DFT results

| formula | space group | system | method | remark | result |
|---|---|---|---|---|---|
| gaseous SiBrI2⁻ | - | singlet, anion of: bromodiiodosilyl radical | ωB97X-D3(BJ) | - | Hirshfeld charge on the Si atom -0.06 e; Hirshfeld charge on the Br atom -0.30 e; Hirshfeld charge on each I atom -0.32 e |
| bare, unpassivated (101̄0) AlN | - | O atom (in C3H7O; bonded to C, and to Al of the surface) of reacted iPrOH (split into C3H7O (on Al) and H (on N)), 1.08 nm⁻² coverage | r²SCAN+rVV10 | other products may be lower | bond length O-C 1.40 Å; bond length O-Al (to the surface) 1.72 Å; height above the adsorbate-free surface's top heavy atom 1.8 Å |
| gaseous OsOF | - | name: fluorooxoosmium | ωB97M-V//ωB97X-D3(BJ) | not checked against measurements; spin-contaminated | vertical ionization energy 9.58 eV |
| interstitial F in amorphous In-Ga-Zn-O with an In:Ga:Zn atomic ratio of 5:1:3 | - | fluoride site at q = -1, bond lengths F–In 2.17 Å, F–Zn 2.20 and 2.23 Å, Fermi level at the CBM, relative to ½F₂ | HSE06 | a learned potential made the glass; not checked against measurements; one site in one model | formation energy (charge -1) -2.72 eV |
| bcc tungsten (110) junction with an approximately 10 Å thick melt-quenched TiN film at the interface | - | minimum-energy sample out of 3 small ones, bottom layer first, close-packed directions ∥ | r2SCAN | this method missed its lab check; a learned potential made the glass; the film is partly ordered | rigid work of separation (at the weakest rigid cut) 5.02 J/m²; relaxed work of separation (at the weakest rigid cut) 3.13 J/m²; rigid work of separation (between the lower W and the TiN) 7.47 J/m²; rigid work of separation (between the TiN and the upper W) 5.58 J/m² |
| MoOF₃(ads) → MoOF₂(ads) + F(ads) on Mo(110) at an O precoverage of 10.7 nm⁻² | - | supercell area of 1.12 nm² | harmonic transition-state theory on r²SCAN+rVV10//rev-vdW-DF2 | the same calculation in rev-vdW-DF2 missed its lab check on clean surfaces' barriers; the layer rearranges into a higher form than its reference, and a lower one may exist; the layer has a lower arrangement that the search missed | log10 of the forward rate constant in s⁻¹ (200 °C) 4.4; log10 of the forward rate constant in s⁻¹ (300 °C) 5.9; log10 of the forward rate constant in s⁻¹ (400 °C) 6.9 |
| β-gallium oxide | C2/m | rhenium-for-gallium substitution (Re_Ga), 4i Wyckoff site, 6 O neighbours, mean distance 2.00 Å | DD-RSH-CAM | - | distance from the Re atom to its nearest neighbour, O (charge +1) 1.99 Å; displacement of the Re atom from the lattice site (charge +1) 0.05 Å; distance from the Re atom to its nearest neighbour, O (charge 0) 2.02 Å; displacement of the Re atom from the lattice site (charge 0) 0.05 Å |
| amorphous InGaZnO4 | - | O atom (neighbours Ga at 1.85 Å (which has 4 O), Zn at 2.05 Å (5 O), In at 2.17 Å (5 O), In at 2.42 Å (5 O)), defect-free, quenched sample 6, 1 eV broadening, energy scale calibrated to ZnO's measured peak | LAK with a full core hole on r²SCAN geometries | not checked against measurements; a learned potential made the glass | peak cross-section of the O K-edge absorption (1st of 4 peaks) 0.86 Mb; peak cross-section of the O K-edge absorption (2nd of 4 peaks) 0.92 Mb; peak cross-section of the O K-edge absorption (3rd of 4 peaks) 0.52 Mb; peak cross-section of the O K-edge absorption (4th of 4 peaks) 0.52 Mb |